Crystal	Symmetry	Method	Result
lanthanum ditelluride	P4/nmm	HSE06, intrinsic part, bands filled at 300 K	spin Hall conductivity in HSE06 -24 ħ/e S/cm; spin Hall conductivity in HSE06 with the spin along its own flow 52 ħ/e S/cm
YTh₃C₄	Cmmm	PBEsol	density 9.71 g/cm³; energy above competing phases 82 meV/atom; states at Fermi level 0.54 per eV per atom
TiTaB₂	Amm2	Meep, on r2SCAN	contrast of the mask's dense lines 96.2 %; mask's difference in best focus between two pitches 5.8 nm
Ag2NOF7	P1	HSE06	calculated band gap 3.3 eV